Computed values

Formula	Symmetry	Case	Method	Remark	Result
aqueous cleavage of the Ge-Ge bond of GeH3-GeH3 (a cluster model of germanium) by HF2⁻ with NH4⁺	-	direct mechanism with no adduct intermediate, 3 additional explicit waters, preformed etchant complex at 1 mol/L	LC-ωPBE-D3(BJ)/SMD//B3LYP-D4	this method missed its lab check	Gibbs energy of the reactant complex relative to the separated reactants (25 °C) 30.4 kJ/mol; Gibbs energy of the transition state relative to the separated reactants (Ge-F forms, Ge-Ge breaks and H transfer, 25 °C) 157.8 kJ/mol; Gibbs energy of the product complex relative to the separated reactants (25 °C) 31.6 kJ/mol
the reaction Hf(HBr)NBr2* → HfNBr2* + HBr* on Hf/N-terminated HfN(100)	-	-	rev-vdW-DF2	freeing the products takes more than this barrier; a reactant or product has no intact minimum	Hf-Br distance in the transition state (breaking bond) 3.91 Å; magnitude of the transition state's imaginary frequency (rigid slab) 28 cm-1; net Bader charge on the adsorbate in the transition state -0.94 e; zero-point correction to the forward barrier 0.01 eV
LiF(100) surface	-	ligand transfer F* + PCl3 → Cl* + PFCl2, which hands Cl to a top Li atom (originally bonded to 5 F), 1.18 nm² slab cell	ωB97M-V//r2SCAN+rVV10	r2SCAN+rVV10 missed its lab check on barriers; the product has a lower form; the products lie above the transition state; the saddle covers only part of the step	overall barrier (largest rise from any state to a later one, desorption included) 1.99 eV
interstitial H near the interface of ZrO2/SiO2 on Si(001)	-	0.7 Å into the amorphous SiO2 from interface 2, the first interface of SiO2 with ZrO2, bonded to 1 O at charge +1, bonded to 1 Zr at charge -1	HISS	one site in one model; its depth differs with its charge; the same calculation in HSE06 missed its lab check	transition level above valence band of Si (+1/-1) 0.79 eV
initially bare tetragonal SrTiO3(001), TiO2-ended, after replacing 2.5 O per nm² by 2 Br each	-	removal of one surface atom as TiBr4(g), 1.21 nm² cell	r2SCAN+rVV10	not checked against measurements; a rebuilt layer, which a real surface needn't reach; an upper bound	removal energy (at the easiest site found, with any ligands taken from the surface) 5.05 eV
a single V adatom on Ru(0001), with a full layer of H in fcc hollows	-	-	transition-state theory on rev-vdW-DF2 with r2SCAN+rVV10's prefactor	the same calculation in r2SCAN+rVV10 missed its lab check on barriers	rate per path of hopping in the easiest direction (25 °C) 0.44 s⁻¹; rate per path of hopping in the easiest direction (100 °C) 200 s⁻¹; rate per path of hopping in the easiest direction (250 °C) 210000 s⁻¹; rate per path of hopping in the easiest direction (400 °C) 9.9e+06 s⁻¹
baddeleyite-type hafnium dioxide	-	complex formed by calcium incorporated on the hafnium sublattice and nitrogen incorporated on the oxygen sublattice, charge +2, spin 1/2, on the O site with 3 Hf at a mean 2.08 Å, about C1 symmetry, nucleus: Ca with 6 O at 2.11 to 2.32 Å and 1 N at 2.49 Å, part of the defect, 2.49 Å from the atom with the most spin	r2SCAN on HSE06 geometries	-	quadrupole coupling eQVzz/h of ⁴³Ca -6.57 MHz; net spin on the atom (in its Voronoi cell) 0.001 electrons
InGaZnO₄ (amorphous, quench rate = 3 K/ps)	-	O atom (bonded to 1 In, 1 Ga and 2 Zn; 3.15 Å from the defect) at an O vacancy holding one H (charge -1; as H on metal; the missing O was bonded to 2 Ga and 2 Zn; nearest metals Ga at 1.6 Å, Zn at 1.7 Å, Zn at 2.0 Å, Ga at 2.5 Å and Zn at 3.4 Å)	LAK on r2SCAN geometries	such values missed their lab check; a learned potential made the glass; it may ionize in a larger cell; metals trap two of the electrons, and in HSE06 such forms are almost never as stable as charge +1	quadrupole coupling C_Q of ¹⁷O -2.67 MHz
decomposition of surface-bound CH₃CH₂I to surface-bound C₂H₅ and I on Ir(111) with 11.6 coadsorbed F atoms per nm²	-	slab cell with a surface area of 1.03 nm²	optB88-vdW//rev-vdW-DF2	not checked against measurements	reaction energy (each species adsorbed separately) -1.11 eV
a-GaZnO (Ga:Zn = 1:1)	-	O atom (bonded to 2 Ga and 1 Zn; 2.90 Å from the defect) at an O vacancy holding one H (charge +1; as H on metal; the missing O was bonded to 2 Ga and 1 Zn; nearest metals Zn at 1.9 Å, Ga at 2.0 Å, Ga at 3.1 Å, Zn at 3.3 Å and Zn at 3.5 Å)	r2SCAN meta-GGA	such values missed their lab check; a learned potential made the glass	quadrupole coupling C_Q of ¹⁷O 5.32 MHz; field-gradient asymmetry η 0.37
elementary step Si₃H₈* → SiH₃SiHSiH₃* + H* on the Si termination of TaSi₂(10-12) at 15.7 nm⁻² F precoverage	-	slab cell with a surface area of 1.53 nm²	rev-vdW-DF2	this method missed its lab check on clean surfaces' barriers; the surface itself rearranges; the layer rearranges into a lower form than its reference; an adsorbed state may be short-lived; it may split as it lands; the layer has a lower arrangement that the search missed; counts from the reactant's rearranged layer; the top may be too high, as its layer is in a higher form than the reactant's; the search may have missed a lower arrangement of the layer; may include a further rebuilding of the surface	activation barrier from the adsorbed reactant 1.31 eV
amorphous Si₃N₄ with NH₂ and NH surface densities of 4.3 and 4.3 nm⁻²	-	etch step (*N)3Si(NH2) + HF(g) + NH3(g) → (*N)3SiF + NH3(g) + NH3(g) (HF replacing NH2, with NH3 as the proton's relay), reacting Si initially has N nearest neighbors at 1.72, 1.75, 1.77 and 1.77 Å and loses its bond to the one at 1.72 Å, 1.16 nm² cell	transition-state theory on RPBE//r2SCAN+rVV10	r2SCAN+rVV10 missed its lab check on barriers; its edge-sharing tetrahedra may be unusually reactive; one patch of a glass that a learned potential made; one site of one small amorphous model; the barrier may be largely the molecule's release from another site; the surface is metastable, as it has a lower form	log10 of the rate constant of crossing the barrier in s⁻¹ (from the adsorbed state, 25 °C) -10.3; log10 of the rate constant of crossing the barrier in s⁻¹ (from the adsorbed state, 250 °C) -0.4; log10 of the rate constant of crossing the barrier in s⁻¹ (from the adsorbed state, 600 °C) 4.9
bare Ta(110)	-	surface Ta atom (bonded to H and 10 Ta; level with the adsorbate-free surface's top heavy atom) beside reacted SiMe2(NMe2)2 (split into C4H12NSi (on Ta), C2H5N (on Ta) and H (on Ta)), coverage 0.81 per nm²	RPBE ΔSCF on r2SCAN+rVV10 geometries	its lab check passed, but had no case like this; other products may be lower	core-level Ta 4f7/2 binding energy (from the Fermi level, calibrated to one measured line) 21.89 eV; core-level Ta 4f7/2 binding-energy shift (relative to the substrate's own line) 0.32 eV
4H-carborundum	P6₃mc, #186	ruthenium interstitial, spin magnetic moments of 0 and 1 μB in charge states +2 and +1, respectively	HSE06 hybrid DFT	the carrier changes its orbital on the way; such barriers missed their lab check, and real ones can be far lower	Marcus capture barrier (electron capture at charge +2) 0.35 eV; classical capture barrier from the configuration-coordinate curves (hole capture at charge +1) 1.21 eV; Marcus capture barrier (hole capture at charge +1) 2.18 eV
monoclinic ZrO2	P21/c	Tc on Zr's site, charge +2, spin 1/2, about C1 symmetry, nucleus: O with 1 Tc at 1.97 Å and 3 Zr at 2.23 to 2.38 Å, 1.97 Å from the atom with the most spin	HSE06 hybrid DFT	-	principal ¹⁷O hyperfine value (smallest in size) 2.85 MHz; principal ¹⁷O hyperfine value (middle in size) 8.69 MHz; principal ¹⁷O hyperfine value (largest in size) -14.2 MHz; core-polarization part of the isotropic ¹⁷O hyperfine coupling 1.93 MHz
(0001)-cut slab of B4 (wurtzite, P63mc) GaN with 6 cationic layers and vacuum on both sides	-	2×2 cell, adsorbates: NH₂⁻ (positive face) and H⁺ (negative face), coverage 1 per 35 Å² on each face	r2SCAN+rVV10	not checked against measurements; unsure, as the film's gap is nearly or fully closed in r2SCAN+rVV10; without spin, though a triplet is lower in r2SCAN+rVV10; includes the effect of the field from its faces' net charge; it may have no barrier to the lower form; only metastable	excess energy per surface area (mean of both faces, relative to the crystal and free NH3 at 0 K) 2.359 J/m²; energy relative to the bulk wurtzite (P63mc) phase and free NH3 at 0 K 431.1 meV per cation; energy change from the bare film (per pair of charges put on the faces, taking up NH3, negative if favorable) -5.031 eV; energy above the lowest structure found for this film 52 meV per cation
CuAu-ordered Ga₀.₅Al₀.₅As	-	rhenium incorporated on the gallium sublattice, alloy with ordered site occupancies	DD-RSH-CAM	-	distance from the Re atom to its nearest neighbour, As (charge -1) 2.39 Å; displacement of the Re atom from the lattice site (charge -1) 0.03 Å
SiGe (F-43m) with S on 1.56% of the Ge sites (3.7×10²⁰ cm⁻³)	-	ordered alloy, periodic array of neutral dopants, at the undoped r2SCAN lattice, site symmetry -43m, no spin-orbit coupling	HSE06 on r2SCAN geometries	not checked against measurements; another form is close in energy, and other methods may prefer it; its carriers are neither clearly free nor bound	theoretical gap between the doped cell's filled and empty bands (at the sampled k-points) 0.164 eV
tetragonal P4mm PbZr₀.₅Ti₀.₅O₃(001) ferroelectric capacitor with Ni(001) electrodes under short-circuit boundary conditions	-	16 cation planes thick, ending in (Zr,Ti)O2 below and PbO above, ordered alloy, fcc Ni strained to fit the film, single domain	r2SCAN+rVV10	not checked against measurements	lower principal strain of the electrode to fit the film (positive if tensile) 2.8 %; higher principal strain of the electrode to fit the film (positive if tensile) 2.8 %
polar orthorhombic (Pca21) HfO2 with Ba on 6.25% of the cation sites and Ta on 12.5% of the cation sites	-	stress-free, one quasi-random Hf26Ta4Ba2O64 cell	r2SCAN meta-GGA	not checked against measurements	mean optical permittivity 4.83
gaseous Si(OH)(OtBu)2	-	name: bis(tert-butoxo)(hydroxo)silicon	G0W0@ωB97X-D3(BJ)//ωB97X-D3(BJ)	not checked against measurements	binding energy of occupied level 1 (counted from the highest, with levels of like energy grouped) 7.6 eV; binding energy of occupied level 2 (counted from the highest, with levels of like energy grouped) 10.4 eV; binding energy of occupied level 3 (counted from the highest, with levels of like energy grouped) 10.7 eV; binding energy of occupied level 4 (counted from the highest, with levels of like energy grouped) 11.0 eV; binding energy of occupied level 5 (counted from the highest, with levels of like energy grouped) 11.2 eV; binding energy of occupied level 6 (counted from the highest, with levels of like energy grouped) 12.2 eV
rutile titania	P4₂/mnm, #136	palladium incorporated on the titanium sublattice, charge 0, atom: Ti with 6 O at 1.94 to 1.98 Å, 3.6 Å from the defect	r2SCAN meta-GGA	-	Bader charge of Ti (ground state) 2.33 e; change in the Bader charge of Ti (from the perfect crystal) -0.01 e
Hf_i in amorphous W₄N	-	inserted into the largest voids, then relaxed, average over sites	PBEsol on r2SCAN geometries	not checked against measurements; a learned potential made the glass; the glass settled further at some sites	solution energy (against bulk Hf) -0.30 eV
CH2 adsorbed on Rh(111) precovered with 9.9 CO per nm²	-	1.01 nm² cell	optB88-vdW//rev-vdW-DF2	the same calculation in rev-vdW-DF2 missed its lab check on clean surfaces	formation energy (against CH4(g) and H2(g)) 1.10 eV; change in adsorption energy from the clean surface (positive if weaker) 0.35 eV